Pt9AgSn2 in P4/mmm by DFT-r2SCAN → shortest Pt–Sn bond length 2.79 Å, distance between nearest platinum atoms 2.82 Å, shortest Pt–Ag bond length 2.83 Å